Calculated properties

GaN, Sc–vacancy complex (Sc_Ga–v_Ga), net spin 3 μB at charge 0 and 2 μB at charge -1 by HISS (remark: the spin is unsure; such values missed their lab check) → reorganization energy in charge state 0, from the optimized geometry of charge state -1 0.71 eV, Huang–Rhys factor in charge state 0, starting from the geometry of charge state -1 18, energy of the effective phonon mode at charge 0, 1D configuration coordinate for the 0/-1 transition 35 meV, reorganization energy in charge state -1, from the optimized geometry of charge state 0 0.75 eV, Huang–Rhys factor in charge state -1, starting from the geometry of charge state 0 18, energy of the effective phonon mode at charge -1, 1D configuration coordinate for the 0/-1 transition 36 meV